Computed values

Y2Mo2O7 (Fd-3m), +2% biaxial strain in the (001) plane, other dimensions held / MACE-MPA-0 (machine-learned potential) / strain energy 11.69 meV/atom / avg. in-plane stress (+ = tension) 6.962 GPa
Cd2Be4Se3Te3 (P3m1), +0.8% biaxial strain in the (0001) plane / r2SCAN meta-GGA / strain energy 0.910 meV/atom / avg. in-plane stress (+ = tension) 0.851 GPa
F5 Ga1 Zn1 (Immm), -3% uniaxial strain along [100] / PET-MAD-S 1.6+D3(BJ) (machine-learned potential) / strain energy 8.452 meV/atom / uniaxial stress (tension positive) -7.606 GPa
hexagonal diamond Si (P63/mmc), +1.5% shear strain between [0001] and [1-100] / DFT-LDA / strain energy 0.673 meV/atom / shear stress 0.734 GPa